r2SCAN ΔSCF on r2SCAN+rVV10 geometries predicts that a surface Hf atom (bonded to 7 O; 2.6 Å below the adsorbate-free surface's top heavy atom) beside intact adsorbed Ta(NMe2)5 on amorphous HfO2 with 6.7 OH per nm² (coverage 0.84 per nm²) (remark: its lab check passed, but had no case like this; one small patch, and a learned potential made the glass; its calibration, in a metal, may not carry over; a bond of the surface opens; less sure for a transition metal in a compound) has a Hf 4f7/2 binding energy (referenced to the vacuum level of the adsorbate-free surface, calibrated to one measured line) of 21.05 eV.
r2SCAN ΔSCF on r2SCAN+rVV10 geometries gives a Hf atom (in a molecule with no bond to the surface; bonded to O and 11 C) of intact adsorbed Hf(MeCp)2Me(OMe) on β-Si₃N₄ (0001) facet functionalized with NH₂ at 6.0/nm² and NH at 6.0/nm² (0.67 nm⁻² coverage) (remark: its lab check passed, but had no case like this; its calibration, in a metal, may not carry over; less sure for a transition metal in a compound) a Hf 4f7/2 binding energy (referenced to the vacuum level of the adsorbate-free surface, calibrated to one measured line) of 19.88 eV.
HSE06 ΔSCF on r2SCAN+rVV10 geometries predicts that a Hf atom (bonded to 4 F, and to 2 O of the surface) of intact adsorbed HfF4 on amorphous SiO₂ with surface densities of 2.1 OSi(CH3)3 and 2.1 OH per nm² (0.69 nm⁻² coverage) (remark: its lab check passed, but had no case like this; one small patch, and a learned potential made the glass; the surface is metastable, as it has a lower form; its calibration, in a metal, may not carry over; less sure for a transition metal in a compound) has a Hf 4f7/2 binding energy (referenced to the vacuum level of the adsorbate-free surface, calibrated to one measured line) of 22.58 eV.
HSE06 ΔSCF on r2SCAN+rVV10 geometries predicts that a Hf atom (bonded to 4 I, and to 2 O of the surface) of intact adsorbed HfI4 on hydroxylated anatase TiO₂(001) slab with 4.7 terminally bound OH per nm² of surface (0.78 nm⁻² coverage) (remark: its lab check passed, but had no case like this; the real surface's full reconstruction is left out; its calibration, in a metal, may not carry over; less sure for a transition metal in a compound) has a Hf 4f7/2 binding energy (referenced to the vacuum level of the adsorbate-free surface, calibrated to one measured line) of 22.46 eV.
HSE06 ΔSCF on r2SCAN+rVV10 geometries predicts that a Hf atom (bonded to 4 Cl, and to O of the surface) of intact adsorbed HfCl4 on OH/H-terminated Si₀.₅Ge₀.₅(100) (OH on Si and H on Ge of each dimer, alternating sides along the row) (0.82 nm⁻² coverage) (remark: its lab check passed, but had no case like this; one random arrangement of the alloy; its calibration, in a metal, may not carry over; less sure, as electrons probably drifted into a level that the hole pulls down; less sure for a transition metal in a compound) has a Hf 4f7/2 binding energy (referenced to the vacuum level of the adsorbate-free surface, calibrated to one measured line) of 22.28 eV.
r2SCAN ΔSCF on r2SCAN+rVV10 geometries gives a Hf atom (in Cl2HHfO; bonded to O and 2 Cl, and to 3 O of the surface) of the adsorbed product of the step O-HfCl3* + H2O → O-HfCl2(OH)* + HCl (earlier: HfCl4 binds at O-H and loses Cl as HCl) on hydroxylated monoclinic ZrO2(001), with 7.5 bridging OH per nm² (coverage 0.93 per nm²) (remark: its lab check passed, but had no case like this; its calibration, in a metal, may not carry over; the product may have lower forms; less sure for a transition metal in a compound) a Hf 4f7/2 binding energy (referenced to the vacuum level of the adsorbate-free surface, calibrated to one measured line) of 21.76 eV.
RPBE ΔSCF on r2SCAN+rVV10 geometries predicts that a Hf atom (bonded to 3 N and 5 C) of intact adsorbed HfCp(NMe2)3 on adsorbate-free Cu(100) (0.99 nm⁻² coverage) (remark: its lab check passed, but had no case like this; its calibration, in a metal, may not carry over; less sure for a transition metal in a compound) has a Hf 4f7/2 core-level binding energy relative to EF (calibrated against one experimental peak) of 16.21 eV.